Simulation summary

When an ordered monolayer of the alcohol C18H38O (R-OH → RO* + H*, R = octadecyl, H* on a surface anion) on bare rutile GeO2(110) is calculated with optB88-vdW on rev-vdW-DF2 geometries (remark: this kind of calculation missed its lab check; sensitive to the slab's thickness; at one density or more, protons moved, so the layer isn't quite the equation's product), the most favourable monolayer density in terms of energy per molecule (of 2.8, 3.74 and 4.2) is 2.80 molecules/nm². We ran BEEF-vdW on rev-vdW-DF2 geometries on an ordered monolayer of the phosphonic acid C2H7O3P (R-PO(OH)2 → RPO3H* + H*, R = ethyl, H* on a surface anion) on unmodified GaN (10-10) surface (remark: this kind of calculation missed its lab check; at one density or more, protons moved, so the layer isn't quite the equation's product) and found that its most favourable monolayer density in terms of energy per molecule (of 2.43, 3.04 and 4.06) is 3.04 molecules/nm². When an ordered monolayer of the carboxylic acid C12H24O3 (R-COOH → RCOO* + H*, R = 11-hydroxyundecyl, H* on a surface anion) on bare wurtzite ZnO(10-10) is calculated with optB88-vdW on rev-vdW-DF2 geometries (remark: this kind of calculation missed its lab check), the most favourable monolayer density in terms of energy per molecule (of 2.98, 3.98 and 4.47) is 2.98 molecules/nm². We ran rev-vdW-DF2 on an ordered monolayer of the amine C6H7N (R-NH2 → RNH2*, R = phenyl) on pristine Au(111) (remark: this kind of calculation missed its lab check; without the herringbone reconstruction; at one density or more, no molecule is bonded to the surface; at one density or more, not every molecule is bonded to the surface) and found that its most favourable monolayer density in terms of energy per molecule (of 3.43, 3.92 and 4.58) is 3.92 molecules/nm². We ran BEEF-vdW on rev-vdW-DF2 geometries on an ordered monolayer of the amine C4H11N (R-NH2 → RNH2*, R = butyl) on pristine Nb(110) (remark: this kind of calculation missed its lab check) and found that its most favourable monolayer density in terms of energy per molecule (of 3.72, 4.34 and 5.21) is 4.34 molecules/nm². When an ordered monolayer of the phosphonic acid C8H19O3P (R-PO(OH)2 → RPO3H* + ½ H2, R = octyl) on pristine Ta(110) is calculated with optB88-vdW on rev-vdW-DF2 geometries (remark: this kind of calculation missed its lab check), the most favourable monolayer density in terms of energy per molecule (of 3.72, 4.35 and 5.21) is 3.72 molecules/nm². We ran rev-vdW-DF2 on an ordered monolayer of the carboxylic acid C11H5F17O2 (R-COOH → RCOO* + ½ H2, R = 1H,1H,2H,2H-perfluorodecyl) on pristine Rh(111) (remark: this kind of calculation missed its lab check) and found that its most favourable monolayer density in terms of energy per molecule (of 2.3, 2.68 and 3.22) is 2.68 molecules/nm². We ran r²SCAN+rVV10 on rev-vdW-DF2 geometries on an ordered monolayer of the alkene C8H8 (C-H* + R-CH=CH2 → C-CH2CH2R*, R = phenyl) on H-passivated diamond(111) surface, with every outermost C atom capped by one H (remark: this kind of calculation missed its lab check) and found that its most favourable monolayer density in terms of energy per molecule (of 3.65, 4.56 and 5.21) is 4.56 molecules/nm².